Computed values

Compound & Space group & System & Theory & Result \\
\hline
normal spinel Mg2O4Sn & - & - & PBEsol & cell volume per atom 11 Å^3/atom \\
CdSe2Sn & P4/mmm, no. 123 & substitutional In impurity at the Cd site (In_Cd), substituted fraction x = 1/8 & TPSS & electronic DOS in a window of about ±0.4 eV centered on the Fermi energy 0.206 states/eV per atom \\